Simulation summary

Task: estimate the r2SCAN+rVV10 result for Cs2ScBr5 (cesium scandium bromide) (space group P4/mmm).
Answer: net spin moment 0.00 μB/atom

Q: What does r2SCAN meta-GGA give for CsBa2GaTe4 (space group I-42m)?
A: The net spin moment is 0.00 μB/atom.

Q: What does r2SCAN0 give for magnesite (MgCO3) (space group R-3c)?
A: The net spin moment is 0.00 μB/atom.

Q: What does r2SCAN+rVV10 give for TlAuTe2 (thallium gold telluride) (space group P4/mbm)?
A: The net spin moment is 0.00 μB/atom.

Task: estimate the DFT (PBE) result for Rb2Cu2TiSe4 (rubidium copper titanium selenide) (space group P42/mcm).
Answer: net spin moment 0.00 μB/atom

Q: What does r2SCAN+rVV10 give for SrHgHf2O6 (space group R32)?
A: The net spin moment is 0.00 μB/atom.

Q: What does HSEsol give for Na2SiN2 (space group Ibam)?
A: The net spin moment is 0.00 μB/atom.

Task: estimate the r2SCAN meta-GGA result for CuAsF6 (space group R-3m).
Answer: net spin moment 0.00 μB/atom

Task: estimate the r2SCAN meta-GGA result for AcSbS (space group P4/nmm).
Answer: net spin moment 0.00 μB/atom

Task: estimate the r2SCAN+rVV10 result for Li2CuAs (lithium copper arsenide) (space group P63/mmc).
Answer: net spin moment 0.00 μB/atom

Q: What does r2SCAN meta-GGA give for CsAgTe (space group I4/mmm)?
A: The net spin moment is 0.00 μB/atom.

Task: estimate the DFT (PBE) result for Na3YI6 (space group R-3).
Answer: net spin moment 0.00 μB/atom

Task: estimate the r2SCAN meta-GGA result for Co3NiAlSi3 (cobalt nickel aluminum silicide) (space group R3).
Answer: net spin moment 0.00 μB/atom

Task: estimate the r2SCAN meta-GGA result for AgPdF3 (silver palladium fluoride) (space group Pm-3m).
Answer: net spin moment 0.00 μB/atom

Task: estimate the r2SCAN+rVV10 result for Cs2SiP2 (space group Ibam).
Answer: net spin moment 0.00 μB/atom

Task: estimate the r2SCAN+rVV10 result for Na4HgP2 (sodium mercury phosphide) (space group R-3m).
Answer: net spin moment 0.00 μB/atom